Simulation summary

Formula; Symmetry; Method; Result
Nb₂Mo₃; #166; PBEsol; "lattice parameter a 4.496 Å; lattice parameter c 13.81 Å; mass per unit volume 9.758 g/cm3; average distance from each atom to its closest neighbor 2.728 Å"
smithsonite (ZnCO₃); #167; PW91; effective mass of electrons 0.69 m₀